DFT results

amorphous Ga2O3, Ga atom (neighbours O at 1.78, 1.80, 1.87 and 1.90 Å; nearest metal Ga at 2.99 Å; 2.41 Å from the defect) at interstitial H (charge +1; as a hydroxyl; nearest metals Ga at 2.4 Å, Ga at 2.4 Å, Ga at 2.8 Å, Ga at 3.0 Å and Ga at 3.3 Å) by LAK on r2SCAN geometries (remark: such values missed their lab check; a learned potential made the glass) → ⁷¹Ga quadrupolar coupling constant C_Q 24.6 MHz, quadrupolar asymmetry parameter η$_Q$ 0.64
amorphous Ga-Zn-O with Ga:Zn = 2:1, Ga atom (bonded to 4 O at 1.81 to 1.89 Å), defect-free, quenched sample 5 by r2SCAN meta-GGA (remark: such values missed their lab check; a learned potential made the glass) → ⁷¹Ga quadrupolar coupling constant C_Q 16.4 MHz, quadrupolar asymmetry parameter η$_Q$ 0.71